Crystal & Symmetry & Case & Functional & Theoretical electronic band gap [eV] \\
\hline
hexagonal RbAlAsH & #186 & - & HSE06 & 2.80 \\
trigonal NiGeS$_3$ & #162 & with the lattice vectors of SnGeS$_3$ & vdW-DF & 0.00 \\
hexagonal GaAlSe$_2$ & #187 & - & HSE06+D3 & 1.97 \\
Ti2C & P-3m1 & - & LDA & 0.00 \\
trigonal SnPt$_2$S$_3$Se$_3$ & #156 & - & v2-sregTM & 0.78 \\
tetragonal CuAl$_2$AsSe$_2$ & #119 & - & M06-2X & 4.39 \\
trigonal Mg$_2$BeCd$_3$Te$_6$ & #156 & -1% (0001) biaxial strain & HSE06 & 1.95 \\
C5H8NO3PS & P21/c & at 3 GPa & DD-r2SCANH & 5.25 \\
tetragonal ThFe$_2$Si$_2$ & #139 & -1.2% uniaxial deformation along [100] & r2SCAN+rVV10 & 0.00 \\
tetragonal KrF$_2$ & #136 & under an applied pressure of 4 GPa & HSEsol+SOC & 4.46 \\
Fe2CoB2 & Immm & at 5 GPa & N12 & 0.00 \\
tetragonal TaNbO$_5$ & #129 & - & LDA & 2.59 \\